Calculated properties

| formula | system | method | length of its H-O bond to the surface (before the kick) [Å] | Bader charge of the kicked H (before the kick) [e] | mean Bader charge of the O bonded to it (before the kick) [e] |
|---|---|---|---|---|---|
| rearranged form of bare monoclinic HfO2(001), then modified (added HCl: 0.9 per nm²) | recoil ejection of H from the surface, momentum imparted along the outward normal to the topmost atom, H, held to the surface by 1 H-O bond, 1.06 nm² surface cell at 0 K | r2SCAN | 0.96 | 0.68 | -1.35 |